First-principles data

formula; method; contact coupling a of ¹³C at C1 [MHz]; nuclear memories per centre; Ramsey time T2* [µs]; Hahn-echo time T2 [ms]
NV⁻ center in diamond with Si at the back site under (+2, −2, 0)% strain (2.4% ¹³C, 4.7% ²⁹Si); VASP (PBE) and PyCCE; 93.1; 0.727; 1.27; 0.417